r2SCAN ΔSCF on r2SCAN+rVV10 geometries gives an O atom (bonded to H and C; donating an H bond to O) of intact adsorbed acetylacetone (enol) on adsorbate-free (111) surface of CoSi2 with Si/Co/Si as its top three atomic layers (coverage 0.91 per nm²) (remark: not checked against measurements) a core-level O 1s binding-energy shift (relative to O bonded to H and C in gaseous Hacac, after adding the adsorbate-free surface's work function) of -0.49 eV, an initial-state part of the O 1s shift (relative to O bonded to H and C in gaseous Hacac, after adding the adsorbate-free surface's work function) of 2.09 eV and a final-state (screening) part of the O 1s shift (relative to O bonded to H and C in gaseous Hacac, after adding the adsorbate-free surface's work function) of -2.58 eV.
r2SCAN ΔSCF predicts that a C substitutional on O (C_O) in hexagonal La2O3 (P-3m1) (charge -2, on the O site with 6 La at 2.73 Å, atom: O with 4 La at 2.33 to 2.39 Å, 3.2 Å from the defect) (remark: such values missed their lab check) has a core-level O 1s binding-energy shift (relative to the same site in the perfect crystal) of -0.34 eV, a core-level O 1s binding-energy shift (relative to the mean over O's sites in the perfect crystal) of -0.21 eV, an initial-state part of the O 1s shift (relative to the same site in the perfect crystal) of -0.29 eV and a final-state (screening) part of the O 1s shift (relative to the same site in the perfect crystal) of -0.05 eV.
RPBE ΔSCF on r2SCAN+rVV10 geometries predicts that an O atom (in CO; bonded to C) of reacted COS (split into CO (on Ni) and S (on Al and Ni)) on bare NiAl(110) surface (coverage 1.08 per nm²) (remark: not checked against measurements; other products may be lower) has a core-level O 1s binding-energy shift (relative to O bonded to C in gaseous COS, after adding the adsorbate-free surface's work function) of -3.32 eV.
HSE06 ΔSCF on r2SCAN geometries predicts that a F substitutional on O (F_O) in low quartz (SiO2) (charge +1, atom: O with 2 Si at 1.58 to 1.64 Å, 2.6 Å from the defect) (remark: such values missed their lab check) has a core-level O 1s binding-energy shift (relative to the perfect crystal) of 1.56 eV.